{"formula": "B1 MgSe", "xc": "GGA-PBEsol", "volume per atom [Å^3/atom]": 20.2}
{"formula": "Cu", "sg": "Fm-3m", "case": "at 2.5 GPa", "xc": "rSCAN", "electronic density of states near the Fermi level (within about 0.2 eV) [states/eV per atom]": 0.280, "⟨v_F⟩ [10⁵ m/s]": 11.60}